Calculated properties

[AM05] AlGa₄P₃As₂ (No. 160): mean electron mass = 0.13 electron masses